Simulation summary

We ran AM05 on antiperovskite Sr3PbO in Pm-3m (remark: without LO-TO splitting) and found that its ω_max(Γ) is 249 1/cm.